Calculated properties

[harmonic transition-state theory on optB88-vdW//rev-vdW-DF2] Al(CH3)3Cl* + ZrCl3* → Al(CH3)2Cl* + Zr(CH3)Cl3* over Al-terminated ZrAl3(110) in the D0_23 structure (remark: the same calculation in rev-vdW-DF2 missed its lab check on barriers; the path's real top is probably higher; only an estimate, as no saddle converged): 200 °C forward rate constant per site at unit coverages, log10(k/s⁻¹) = 11.0, 300 °C forward rate constant per site at unit coverages, log10(k/s⁻¹) = 11.3, 400 °C forward rate constant per site at unit coverages, log10(k/s⁻¹) = 11.4, log₁₀(k_−1/s⁻¹), reverse step, per site with θ = 1 for each reacting adsorbate, T = 300 °C = 4.0
[harmonic transition-state theory on r²SCAN+rVV10//rev-vdW-DF2] reaction Ta(N(CH3)2)4(NH3)* → Ta(HN(CH3)2)(N(CH3)2)3(NH2)* on N-terminated ε-TaN(10-11) (remark: the same calculation in rev-vdW-DF2 missed its lab check on barriers; a reactant or product has no intact minimum; further bonds break past the saddle): log10(k_f/s⁻¹) at 200 °C = 5.5, log10(k_f/s⁻¹) at 300 °C = 6.6, log10(k_f/s⁻¹) at 400 °C = 7.4
[harmonic transition-state theory on rev-vdW-DF2] decomposition of CH2CH* into C2H2* and H* over Si/Ti-terminated TiSi2(131) in the C54 phase (lattice constants ordered a < b < c) (remark: this method missed its lab check on barriers): log10(k_f/s⁻¹) at 200 °C = 6.6, log10(k_f/s⁻¹) at 300 °C = 7.7, log10(k_f/s⁻¹) at 400 °C = 8.5, log₁₀(k_−1/s⁻¹), reverse step, per site with θ = 1 for each reacting adsorbate, T = 300 °C = 8.4
[harmonic transition-state theory on RPBE//rev-vdW-DF2] reaction Al(CH3CH(CH2)CH3)2(iPr-amd)* → Al(CH3CH(CH2)CH3)(iPr-amd)* + CH3CH(CH2)CH3* on Al/Cu-terminated θ-CuAl2(101), iPr-amd: N,N'-diisopropylacetamidinate (remark: the reactant is unbound in this method, so this means little): log10(k_f/s⁻¹) at 200 °C = 7.3, log10(k_f/s⁻¹) at 300 °C = 8.2, log10(k_f/s⁻¹) at 400 °C = 8.8
[harmonic transition-state theory on optB88-vdW//rev-vdW-DF2] the reaction AlCl3* → AlCl2* + Cl* on Al/Ni-terminated NiAl(110) precovered with 3.2 PF3 per nm², 0.94 nm² cell (remark: the same calculation in rev-vdW-DF2 missed its lab check on clean surfaces' barriers; may be too fast, as any rise to the separated fragments isn't counted): log10(k_f/s⁻¹) at 200 °C = 9.9, log10(k_f/s⁻¹) at 300 °C = 10.5, log10(k_f/s⁻¹) at 400 °C = 10.9, log10 of the reactive sticking probability at 300 °C, assuming no blocking by the layer = 0.0
[harmonic transition-state theory on optB88-vdW//rev-vdW-DF2] reaction Ru(acac)2(CO)2* + O* → Ru(acac)2(CO)* + CO2* on Ru(0001) precovered with 5.0 O per nm², 1.59 nm² cell, acac: acetylacetonate (remark: the same calculation in rev-vdW-DF2 missed its lab check on clean surfaces' barriers; the barrier may be too low, as DFT didn't follow the whole path; DFT didn't follow the whole path; may be too fast, as any rise to the separated fragments isn't counted): 200 °C forward rate constant per site at unit coverages, log10(k/s⁻¹) = -3.2, 300 °C forward rate constant per site at unit coverages, log10(k/s⁻¹) = -0.4, 400 °C forward rate constant per site at unit coverages, log10(k/s⁻¹) = 1.6
[harmonic transition-state theory on RPBE//rev-vdW-DF2] IrF6(ads) → IrF5(ads) + F(ads) on Ir(211) at a F precoverage of 11.0 nm⁻², surface cell area 1.09 nm² (remark: the layer rearranges into a higher form than its reference, and a lower one may exist; the barrier may be too high, as the path starts above the reactants' lowest state; a lower path, on which other bonds change too, may exist; may be too fast, as any rise to the separated fragments isn't counted; the reactant is unbound in this method, so this means little): log10(k_f/s⁻¹) at 200 °C = 3.6, log10(k_f/s⁻¹) at 300 °C = 5.2, log10(k_f/s⁻¹) at 400 °C = 6.4
[harmonic transition-state theory on rev-vdW-DF2] decomposition of adsorbed CHCCCHCHC to adsorbed CCHCHC and adsorbed CHC on Rh(211) with 5.6 preadsorbed O atoms per nm², surface cell area 1.07 nm² (remark: this method missed its lab check on clean surfaces' barriers; the layer rearranges into a higher form than its reference, and a lower one may exist; the search may have missed a lower arrangement of the layer): log10(k_f/s⁻¹) at 200 °C = 2.4, log10(k_f/s⁻¹) at 300 °C = 4.4, log10(k_f/s⁻¹) at 400 °C = 5.7, log₁₀(k_−1/s⁻¹), reverse step, per site with θ = 1 for each reacting adsorbate, T = 300 °C = -0.2
[harmonic transition-state theory on optB88-vdW//rev-vdW-DF2] the reaction CHCC* → CCC* + H* on Al/Ru-terminated RuAl(110) (remark: the same calculation in rev-vdW-DF2 missed its lab check on barriers): log10(k_f/s⁻¹) at 200 °C = 4.1, log10(k_f/s⁻¹) at 300 °C = 5.7, log10(k_f/s⁻¹) at 400 °C = 6.9, log₁₀(k_−1/s⁻¹), reverse step, per site with θ = 1 for each reacting adsorbate, T = 300 °C = 6.8
[harmonic transition-state theory on RPBE//rev-vdW-DF2] reaction Mo(N(CH3)2)4* → Mo(N(CH3)2)3* + N(CH3)2* on Mo(321) precovered with 5.4 CH3 per nm², surface cell area 1.67 nm² (remark: the layer rearranges into a higher form than its reference, and a lower one may exist; the search may have missed a lower arrangement of the layer; may be too fast, as any rise to the separated fragments isn't counted; the reactant is unbound in this method, so this means little): log10(k_f/s⁻¹) at 200 °C = 11.9, log10(k_f/s⁻¹) at 300 °C = 12.1, log10(k_f/s⁻¹) at 400 °C = 12.2
[harmonic transition-state theory on r²SCAN+rVV10//rev-vdW-DF2] surface reaction SiBr2CH3* → CH3* + SiBr2* on the Si termination of HfSi(210) indexed with b < c < a (remark: the same calculation in rev-vdW-DF2 missed its lab check on barriers): log10(k_f/s⁻¹) at 200 °C = -2.8, log10(k_f/s⁻¹) at 300 °C = -0.1, log10(k_f/s⁻¹) at 400 °C = 1.9, log₁₀(k_−1/s⁻¹), reverse step, per site with θ = 1 for each reacting adsorbate, T = 300 °C = 7.7
[harmonic transition-state theory on r²SCAN+rVV10//rev-vdW-DF2] the reaction AlH2Cl* → AlHCl* + H* on Al-terminated Ni2Al3(10-11) (remark: the same calculation in rev-vdW-DF2 missed its lab check on barriers): log10(k_f/s⁻¹) at 200 °C = 9.5, log10(k_f/s⁻¹) at 300 °C = 10.1, log10(k_f/s⁻¹) at 400 °C = 10.6, log₁₀(k_−1/s⁻¹), reverse step, per site with θ = 1 for each reacting adsorbate, T = 300 °C = 9.1, log10 of the probability of reaction per surface impingement from the gas at 300 °C = 0.0
[harmonic transition-state theory on r²SCAN+rVV10//rev-vdW-DF2] SiCl2F* → SiClF* + Cl* elementary reaction on Si-terminated ZrSi2 ((021) facet, axes c < a < b) (remark: the same calculation in rev-vdW-DF2 missed its lab check on barriers; the saddle has no imaginary mode on a rigid slab; the barrier may be too low, as DFT didn't follow the whole path): log10(k_f/s⁻¹) at 200 °C = 6.3, log10(k_f/s⁻¹) at 300 °C = 7.3, log10(k_f/s⁻¹) at 400 °C = 8.0, log₁₀(k_−1/s⁻¹), reverse step, per site with θ = 1 for each reacting adsorbate, T = 300 °C = 1.2
[harmonic transition-state theory on RPBE//rev-vdW-DF2] decomposition of SiH4* to SiH3* + H* over silicon-terminated CoSi2(111) with preadsorbed cobalt (5.4 atoms/nm²), surface cell area 1.12 nm² (remark: an adsorbed state may be short-lived; it may split as it lands; no saddle was found on the path): log10(k_f/s⁻¹) at 200 °C = 12.3, log10(k_f/s⁻¹) at 300 °C = 12.5, log10(k_f/s⁻¹) at 400 °C = 12.7
[harmonic transition-state theory on rev-vdW-DF2] reaction cyclo[C(CH3)(NCH3)N(CH3)SiH]* → SiHN(C(CH3)(NCH3))(CH3)* on Ni(111) (remark: this method missed its lab check on barriers): log10(k_f/s⁻¹) at 200 °C = 9.5, log10(k_f/s⁻¹) at 300 °C = 10.0, log10(k_f/s⁻¹) at 400 °C = 10.3, log10 of the reverse rate constant in s⁻¹ at 300 °C = 3.9
[harmonic transition-state theory on optB88-vdW//rev-vdW-DF2] reaction CCCC* → 2 C2* on Sc/Si-terminated ScSi(010) (axes c < a < b) (remark: the same calculation in rev-vdW-DF2 missed its lab check on barriers): log10(k_f/s⁻¹) at 200 °C = 3.6, log10(k_f/s⁻¹) at 300 °C = 5.1, log10(k_f/s⁻¹) at 400 °C = 6.2, log₁₀(k_−1/s⁻¹), reverse step, per site with θ = 1 for each reacting adsorbate, T = 300 °C = 2.2
[harmonic transition-state theory on r²SCAN+rVV10//rev-vdW-DF2] the reaction cyclo[CH(SiCl2)CHCHCHCH]* → (Cp)* + SiCl2* on Mo/Si-terminated tetragonal MoSi2(110) (remark: the same calculation in rev-vdW-DF2 missed its lab check on barriers): log10(k_f/s⁻¹) at 200 °C = 1.2, log10(k_f/s⁻¹) at 300 °C = 3.7, log10(k_f/s⁻¹) at 400 °C = 5.4, log₁₀(k_−1/s⁻¹), reverse step, per site with θ = 1 for each reacting adsorbate, T = 300 °C = 7.2
[harmonic transition-state theory on r²SCAN+rVV10//rev-vdW-DF2] dissociation of adsorbed SiH4 into adsorbed SiH3 and H on PF3-precovered Ni/Si-terminated NiSi(111) (2.6 PF3/nm²), surface cell area 1.16 nm² (remark: the same calculation in rev-vdW-DF2 missed its lab check on clean surfaces' barriers): log10(k_f/s⁻¹) at 200 °C = 9.4, log10(k_f/s⁻¹) at 300 °C = 9.8, log10(k_f/s⁻¹) at 400 °C = 10.0, log₁₀(k_−1/s⁻¹), reverse step, per site with θ = 1 for each reacting adsorbate, T = 300 °C = -2.9, log10 of the reactive sticking probability at 300 °C, assuming no blocking by the layer = -2.1
[harmonic transition-state theory on optB88-vdW//rev-vdW-DF2] Zn(C2H5)(ads) → Zn(ads) + C2H5(ads) on Pt(111) (remark: the same calculation in rev-vdW-DF2 missed its lab check on barriers; no saddle, as the path falls straight to the products): log10(k_f/s⁻¹) at 200 °C = 9.4, log10(k_f/s⁻¹) at 300 °C = 9.6, log10(k_f/s⁻¹) at 400 °C = 9.8, log₁₀(k_−1/s⁻¹), reverse step, per site with θ = 1 for each reacting adsorbate, T = 300 °C = 7.8
[harmonic transition-state theory on rev-vdW-DF2] the reaction AlH(CH3)2* → Al(CH3)2* + H* on Al/Ir-terminated IrAl(110) precovered with 7.8 CH3 per nm², 1.02 nm² cell (remark: this method missed its lab check on clean surfaces' barriers; an adsorbed state may be short-lived; the surface itself rearranges; the layer rearranges into a higher form than its reference, and a lower one may exist): log10(k_f/s⁻¹) at 200 °C = 1.4, log10(k_f/s⁻¹) at 300 °C = 3.0, log10(k_f/s⁻¹) at 400 °C = 4.2, log₁₀(k_−1/s⁻¹), reverse step, per site with θ = 1 for each reacting adsorbate, T = 300 °C = 1.1
[harmonic transition-state theory on optB88-vdW//rev-vdW-DF2] decomposition of SiCl3OH* to SiCl2OH* + Cl* over silicon-terminated Mo3Si(110) with preadsorbed oxygen (11.8 atoms/nm²), surface cell area 1.35 nm² (remark: the same calculation in rev-vdW-DF2 missed its lab check on clean surfaces' barriers; the surface itself rearranges; it may split as it lands; the layer has a lower arrangement that the search missed): log10(k_f/s⁻¹) at 200 °C = -0.2, log10(k_f/s⁻¹) at 300 °C = 2.1, log10(k_f/s⁻¹) at 400 °C = 3.8
[harmonic transition-state theory on rev-vdW-DF2] reaction Sc(acac)3* → Sc(acac)2* + acac* on Al/Sc-terminated Al3Sc(111) precovered with 10.3 Sc per nm², 2.03 nm² cell, acac: acetylacetonate (remark: this method missed its lab check on clean surfaces' barriers; the surface itself rearranges; it may split as it lands; the saddle has no imaginary mode on a rigid slab; may be too fast, as any rise to the separated fragments isn't counted): log10(k_f/s⁻¹) at 200 °C = 9.3, log10(k_f/s⁻¹) at 300 °C = 10.0, log10(k_f/s⁻¹) at 400 °C = 10.5
[harmonic transition-state theory on r²SCAN+rVV10//rev-vdW-DF2] reaction Co(tmeda)Cl2* → Co(CH3N(CH2)CH2CH2N(CH3)CH3)Cl2* + H* on Co/Si-terminated CoSi(100) precovered with 5.1 CH3 per nm², 1.56 nm² cell, tmeda: tetramethylethylenediamine (remark: the same calculation in rev-vdW-DF2 missed its lab check on clean surfaces' barriers; the energy of spin polarization is rev-vdW-DF2's; the barrier may be too low, as DFT didn't follow the whole path; the slab's lower magnetic state isn't used; may be too fast, as any rise to the separated fragments isn't counted; may be off by tenths of an eV, from the treatment of spin): log10(k_f/s⁻¹) at 200 °C = -4.1, log10(k_f/s⁻¹) at 300 °C = -1.0, log10(k_f/s⁻¹) at 400 °C = 1.1